Calculated properties

We ran r2SCAN+U on Ag2Cu2O3 in I41/amd and found that its maximum on-site magnetic moment is 0.63 μB, its μ0M is 0.00 T and its magnetic energy difference ΔE = E_other − EFM (lowest-energy other order) is -27 meV per magnetic atom.
We ran the Boltzmann equation for a metal (r2SCAN, scaled by Ziman's formula, with PBEsol's spin-orbit correction) on TaTc2Ti in Fm-3m and found that its ρph(77 K) from Ziman's resistivity formula is 1.06 μΩ·cm.
We ran DFT-r2SCAN on B2ErFe2 in I4/mmm and found that its G is 101 GPa and its Young's modulus E is 253 GPa.
When CdGaNO in Pmn2_1 is calculated with DFT-r2SCAN, the electronic contribution to the dielectric constant from r2SCAN is 5.69.